formula; system; theory; remark; result
dimer-reconstructed Si(100)-(2×1) surface with each dimer atom capped by one H; "etch step (*Ge)2(*GeH)SiF + HF(g) + H2O(g) → (*Ge)2SiF2 + *GeH2 + H2O(g) (HF breaking the Si-Ge dimer bond, with H2O as the proton's relay; Ge in place of three of the site's Si neighbours), cell area 1.18 nm²"; ωB97M-V//r2SCAN+rVV10; "r2SCAN+rVV10 missed its lab check on barriers; a higher saddle may lie on the way; a lower path may exist; the saddle covers only a later part of the step"; "E_a from the adsorbed state 0.93 eV; transition state energy with respect to the separated reactants 0.17 eV"
hydroxylated (101) face of α-cristobalite (SiO2) bearing 4.9 Q³ silanols per nm²; etch step (*O)3Si(OH) + H2O(g) + NH3(g) → (*O)2Si(OH)2 + *OH + NH3(g) (H2O breaking the Si-O back bond, with NH3 as the proton's relay), in-plane cell area of 1.63 nm²; HSE06-D3(BJ)//r2SCAN+rVV10 with a CCSD(T) cluster correction; r2SCAN+rVV10 missed its lab check on barriers; "E_a (from the adsorbed state) 1.22 eV; TS energy relative to isolated reactants 0.02 eV; backward barrier from the surface-bound products 0.30 eV"
Si0.5Ge0.5(100)-(2×1), with one H on each dimer atom; reaction Ge-H* + SiH2Cl2 → Ge-Cl* + SiH3Cl, 1.22 nm² cell; r2SCAN+rVV10; "this method missed its lab check on barriers; one random arrangement of the alloy"; "activation barrier relative to the adsorbed state 1.36 eV; E_TS relative to the separated reactants 1.06 eV"
hydroxylated α-Al2O3(0001) surface (15.3 bridging OH nm⁻²); reaction O-H* + Mo(NtBu)2(NMe2)2 → O-Mo(NtBu)2(NMe2)* + HNMe2 (first ligand exchange), surface supercell of 1.37 nm²; HSE06-D3(BJ)//r2SCAN+rVV10; r2SCAN+rVV10 missed its lab check on barriers; "E_a from the adsorbed state 0.82 eV; E_TS relative to separated reactants -0.35 eV"
a-HfO2 with an OH site density of 6.7 sites/nm²; "reaction C6H11O* + H* → C6H12O at a full inhibitor layer of 3-hexyne (bound by hexyne + H* → C6H11*; 2.5 per nm²), supercell area of 1.19 nm²"; r2SCAN+rVV10; "this method missed its lab check on layers' densities and losses; one patch of a glass that a learned potential made"; "reaction barrier 0.61 eV; reaction energy to the adsorbed products 0.42 eV; ΔE_rxn (separated products) 1.71 eV; energy of desorption of the volatile product 1.30 eV"
a-Si3N4 with 4.3 NH2/nm² and 4.3 NH/nm²; reaction N-H* + hexyne → N-(hexyne·H)* (hexyne = 3-hexyne), supercell area of 1.16 nm²; rev-vdW-DF2//r2SCAN+rVV10; "r2SCAN+rVV10 missed its lab check on barriers; its edge-sharing tetrahedra may be unusually reactive; one patch of a glass that a learned potential made; the slab has a lower form"; "activation barrier relative to the adsorbed state 1.79 eV; E_TS relative to the separated reactants 1.10 eV"
Cu native-oxide surrogate, Cu2O(100) with 5.6 bridging OH per square nanometer; "reaction C4H12NOSi* + H2 → C4H13NOSi + H* at a full inhibitor layer of bis(dimethylamino)dimethylsilane (bound by SiMe2(NMe2)2 + H* → SiC4H12N* + C2H7N; 1.4 per nm²), supercell area of 1.43 nm²"; optB88-vdW//r2SCAN+rVV10; r2SCAN+rVV10 missed its lab check on layers' densities and losses; "activation barrier relative to the adsorbed state 0.99 eV; E_TS relative to the separated reactants 0.94 eV; ΔE_r for forming the adsorbed products from the non-interacting reactants 0.81 eV; net reaction energy with reactants and products at infinite separation 1.11 eV; energy of desorption of the volatile product 0.30 eV"